Simulation summary

We ran r²SCAN ΔSCF on r²SCAN+rVV10 geometries on a surface As atom (bonded to 3 Ga, and to Ga of the adsorbate; 0.2 Å below the adsorbate-free surface's top heavy atom) beside reacted GaMe3 (split into C2H6Ga (on As) and CH3 (on Ga)) on clean GaAs(110) (coverage 0.74 per nm²) (remark: its lab check passed, but had no case like this; other products may be lower) and found that its core-level As 3d5/2 binding-energy shift (relative to the substrate's own line) is 0.18 eV, its initial-state part of the As 3d5/2 shift (relative to the substrate's own line) is -0.03 eV and its final-state (screening) part of the As 3d5/2 shift (relative to the substrate's own line) is 0.21 eV.
When an As atom (bonded to 3 H, and to Ir of the surface) of intact adsorbed AsH3 on Ir(111), with a quarter layer of O in fcc hollows (2×2) (coverage 0.98 per nm²) is calculated with r²SCAN ΔSCF on r²SCAN+rVV10 geometries (remark: not checked against measurements), the core-level As 3d5/2 binding-energy shift (relative to As bonded to 3 H in gaseous AsH3, after adding the adsorbate-free surface's work function) is -0.75 eV, the initial-state part of the As 3d5/2 shift (relative to As bonded to 3 H in gaseous AsH3, after adding the adsorbate-free surface's work function) is 2.38 eV and the final-state (screening) part of the As 3d5/2 shift (relative to As bonded to 3 H in gaseous AsH3, after adding the adsorbate-free surface's work function) is -3.13 eV.
We ran RPBE ΔSCF on r²SCAN+rVV10 geometries on an As atom (bonded to 3 O) of gaseous triethoxyarsine (As(OEt)3) (isolated molecule) (remark: its lab check passed, but lacked some of these elements) and found that its core-level As 3d5/2 binding-energy shift (relative to As bonded to 3 H in gaseous AsH3) is 0.37 eV.